First-principles data

We ran r2SCAN on Sn incorporated on the Cd sublattice (SnCd) in CdTe (cadmium telluride) (lowest formation energy configuration for each q) (remark: not checked against measurements) and found that its principal value of the isotropic elastic dipole tensor, P, for q = +1 and E_F = E_VBM (positive = expansive) is 4.3 eV.